Simulation summary

AuSnSb2 (Cmmm), (100) surface, 8.8 Å film / PBEsol / work function: 4.62 eV
Ru2Ir3Zn (#123) / PBEsol / near-Fermi-level density of states (DOS, window half-width ≈ 0.4 eV): 0.776 states/eV per atom
yttrium monoaluminate perovskite / HSE06 / calculated Eg: 7.46 eV
Pd5O8 (#216) / HSE06 / calculated Eg: 0.76 eV
Ag4CuIn (#156) / r2SCAN+D4 / mean atomic volume: 17.1 Å³/atom
RbKBi2O4 (#5) / SevenNet-0 (machine-learned potential) / formation energy: -1.41 eV/atom
Ta6W5Ru (#71), (001) slab, film 20.3 angstroms in thickness / r2SCAN / surface energy: 3.25 J/m²
WRh2Al (P4/mmm) / r2SCAN / near-Fermi-level density of states (DOS, window half-width ≈ 0.4 eV): 0.350 states/eV per atom
FeCo4Ni8 (C2/m), (100) surface, 11.6 Å film / r2SCAN / near-Fermi-level density of states (DOS, window half-width ≈ 0.2 eV): 0.885 states/eV per atom / spin polarization near EF: -67.61 % / maximum local spin moment: 3.045 Bohr magnetons
Ni6In2N (#123), neutral V_Ni (12-fold site), 36-atom simulation cell / HSE06 / near-Fermi-level density of states (DOS, window half-width ≈ 0.4 eV): 0.402 states/eV per atom
Hf3RhS6 (#148) / TM (remark: doubtful: it includes the strain energy of another functional's geometry) / formation energy: -1.44 eV/atom
rhombohedral LaAlO3 (R-3c), B substituting for Al, 1 in 8 / r2SCAN+rVV10 / substitutional energy: 4.30 eV